Computed values

BaPtIn5 [P4/mmm] was studied in DFT (PBEsol), where its formation energy equals -0.41 eV per atom.
Within r2SCAN+D3(BJ), YAuSTe [R-3m] (keeping the LaAuSTe lattice) is found to have a density of states within about 0.2 eV of the Fermi level of 0.021 states/eV per atom.
Cd5MgSSe5 [R3] was studied in DFT (PBEsol), where its elastic constant C13 equals 38.07 GPa, its elastic constant C33 equals 82.40 GPa, its elastic constant C44 equals 13.10 GPa, its Poisson's ratio (Hill average) equals 0.368, its longitudinal speed of sound in a polycrystal equals 3.751 km/s and its transverse speed of sound in a polycrystal equals 1.714 km/s.
Within DFT (r2SCAN), ordered Mg0.2Cd0.8S [I-4m2] (remark: without LO-TO splitting) is found to have a highest zone-center phonon of 362 cm⁻¹.
ordered CdTe0.25Se0.75 [P-43m] was studied in OFR2, where its volume equals 29.6 Å³ per atom.
Within DFT (PBEsol), KTlCu4Nb2S8 [Pm] (+2% biaxial strain in the (100) plane, other dimensions held) is found to have an energy relative to the unstrained cell of 2.265 meV/atom and a mean in-plane stress, positive in tension of 0.733 GPa.
Ca2In2S5 [P-3m1] (under biaxial strain of +0.8% in the (0001) plane) was studied in PET-MAD-S 1.6+D3(BJ) (machine-learned potential), where its volume equals 25.1 Å³ per atom.
trirutile-type MgBi2O6 (under biaxial strain of +1% in the (001) plane) was studied in r2SCAN+SOC, where its energy relative to the unstrained cell equals 1.708 meV/atom and its mean in-plane stress, positive in tension equals 2.131 GPa.
Within DFT (r2SCAN), Ba2CuSi [R3m] is found to have a phonon-limited resistivity at 300 K of 55.7 μΩ cm.
Within hybrid DFT (HSE06), ordered Mg0.6Zn0.4O [C2/m] is found to have a theoretical smallest direct gap of 4.820 eV.
SrNi2In2 [I4/mmm] was studied in HSEsol, where its density of states within about 0.2 eV of the Fermi level equals 0.503 states/eV per atom.
BaTeSe2 [P4mm] (+1% biaxial strain in the (001) plane) was studied in BEEF-vdW, where its volume equals 33.4 Å³ per atom.